DFT results

Compound, Space group, Case, Method, Remark, Result
Co8NbMg3, "P3m1, no. 156", "neutral Mg vacancy defect (Vac_Mg) (next to 12 Co and 4 Mg), 36 atoms/cell", r2SCAN+rVV10, -, density of states within about 0.4 eV of the Fermi energy 0.827 states/eV per atom; near-EF spin polarization -48.78 %; largest single-site spin moment (m_max) 1.885 μ_B
Sn3La10Sb3, "P-62m, no. 189", -, r2SCAN, -, density of states within about 0.4 eV of the Fermi energy 0.975 states/eV per atom
NiZr2Ge2, "C2/m, no. 12", "Co-for-Ni substitution (Co_Ni), substitution level 1/6", vdW-DF-C09, -, density of states within about 0.4 eV of the Fermi energy 0.538 states/eV per atom
Cd2Ge, "Fm-3m, no. 225", -, PBEsol, -, density of states within about 0.4 eV of the Fermi energy 0.260 states/eV per atom
Ti6PtSn, Pm-3, "neutral Sn vacancy, 32-atom cell", HSE06, -, density of states within about 0.4 eV of the Fermi energy 0.717 states/eV per atom
AlNbC, "P4/nmm, no. 129", "neutral Nb vacancy defect (Vac_Nb), 48 atoms/cell", PBEsol, -, density of states within about 0.4 eV of the Fermi energy 0.396 states/eV per atom
RhHfGe, "P31m, no. 157", "neutral Ge vacancy defect (Vac_Ge) (next to 3 Hf and 6 Rh), 27 atoms/cell", r2SCAN, -, density of states within about 0.4 eV of the Fermi energy 0.541 states/eV per atom
Ga2Ag3Ca, "P6/mmm, no. 191", "neutral Ga-on-Ag antisite (Ga_Ag), 36 atoms/cell", HSE06, -, density of states within about 0.4 eV of the Fermi energy 0.326 states/eV per atom
Cu2C3S3, "P-1, no. 2", "Be-for-S substitution (Be_S) (site 1 of 3), substitution level 1/12", PBEsol, -, density of states within about 0.4 eV of the Fermi energy 0.172 states/eV per atom
Pt3Sc2Ca, "P4/mmm, no. 123", "Ni-for-Pt substitution (Ni_Pt) (14-fold site), substitution level 1/12", r2SCAN, -, density of states within about 0.4 eV of the Fermi energy 0.492 states/eV per atom
CoMg2Li9O3, "P-3m1, no. 164", -, PBEsol, "doubtful: the run may have ended in a false, metastable or unconverged electronic or spin state", density of states within about 0.4 eV of the Fermi energy 0.526 states/eV per atom; near-EF spin polarization -56.40 %; alloy formation enthalpy from the Pm-3m parent compounds Li3MgO and Li3CoO -18.35 meV/atom
NiRhRuTa, "Pmmm, no. 47", -, r2SCAN, -, density of states within about 0.4 eV of the Fermi energy 0.773 states/eV per atom